First-principles data

According to r2SCAN on r2SCAN+rVV10 geometries, a freestanding ZrO$_2$ membrane with (111) faces and 5 cation layers, derived from the monoclinic P21/c polymorph (with 4 H2O taken up on each face per 49 Å² cell) (remark: the same calculation in r2SCAN+rVV10 missed its lab check) has a γ$_{surf}$ (mean of both faces, relative to the crystal and free H2O at 0 K) of -0.19 J m⁻² and a binding energy per adsorbed H$_2$O relative to the pristine film (negative for favorable binding) of -1.183 eV.
According to PBEsol on r2SCAN+rVV10 geometries, a freestanding Hf$_{0.5}$Zr$_{0.5}$O$_2$ membrane with (001) faces and 6 cation layers, derived from the tetragonal P42/nmc polymorph (indexed on a 3.6 × 3.6 × 5.2 Å cell, Hf and Zr in alternate planes, with 2 × (O replaced by NH) on each face per 26 Å² cell) (remark: not checked against measurements; it may have no barrier to the lower form; only metastable) has a γ$_{surf}$ (mean of both faces, relative to the crystal and free NH3 and H2O at 0 K) of 2.75 J m⁻², an E$_{rel}$ w.r.t. bulk monoclinic P21/c, NH$_3$(g) and H$_2$O(g) at 0 K of 839.8 meV per cation and an energy per O-to-NH exchange on the clean film by reaction with NH$_3$ and loss of H$_2$O (products minus reactants) of 1.083 eV.
At the HSE06 on r2SCAN+rVV10 geometries level, a free-standing (100) slab of antipolar orthorhombic (Pbca) HfO$_2$ with 3 cation layers (indexed on a 10.0 × 5.2 × 5.0 Å cell, bare) (remark: not checked against measurements; it may have no barrier to the lower form; only metastable) shows a γ$_{surf}$ (mean of both faces) of 2.25 J m⁻², an excess energy over the monoclinic bulk crystal (space group P21/c) of 1285.9 meV per cation and an absolute vacuum-level difference between the two surfaces of 0.25 eV.